Computed values

C2NF3 in R3m, #160, gap: G0W0 | the Bethe-Salpeter equation (on r2SCAN's bands, from G0W0's gap) | calculated energy of the lowest optically active exciton (with E_g from G0W0): 8.58 eV